Calculations on GaN (P63mc) with Sn on 6.25% of the N sites (2.7×10²¹ cm⁻³) (periodic array of neutral dopants, at the undoped r2SCAN lattice, no spin-orbit coupling) with TASK on r2SCAN geometries (remark: not checked against measurements) yield a fraction of the conduction band edge state on tin of 0.6 % and an Ec(minority spin) − Ec(majority spin) of 0.016 eV.